{"formula": "bare NiAl(110)", "case": "surface Ni atom (bonded to 6 Al and 4 Ni, and to Ti of the adsorbate; 0.1 Å below the adsorbate-free surface's top heavy atom) beside intact adsorbed TiBr4, coverage 1.08 per nm²", "xc": "r2SCAN+rVV10", "d_min(Ni–Al) [Å]": 2.44, "distance from Ni to its farthest bonded Al neighbor [Å]": 2.51, "d_min(Ni–Ni) [Å]": 2.79, "longest Ni–Ni bond [Å]": 2.89, "Ni–Ti(ads) bond length [Å]": 2.26}